Simulation summary

We ran SevenNet-0 (machine-learned potential) on Sc<sub>2</sub>ZnSnO<sub>6</sub> (R3) and found that its shear modulus (VRH average) is 55.10 GPa, its modulus of elasticity (Hill average) is 147.8 GPa, its elastic modulus C<sub>11</sub> is 257.2 GPa, its elastic modulus C<sub>12</sub> is 138.8 GPa, its elastic modulus C<sub>13</sub> is 102.0 GPa and its elastic modulus C<sub>33</sub> is 211.5 GPa. When InGa<sub>2</sub>AlO<sub>6</sub> (R3) is calculated with SevenNet-l3i5 (machine-learned potential), the shear modulus (VRH average) is 81.29 GPa, the modulus of elasticity (Hill average) is 213.0 GPa, the elastic modulus C<sub>11</sub> is 332.6 GPa, the elastic modulus C<sub>12</sub> is 153.8 GPa, the elastic modulus C<sub>13</sub> is 107.4 GPa and the elastic modulus C<sub>33</sub> is 294.1 GPa.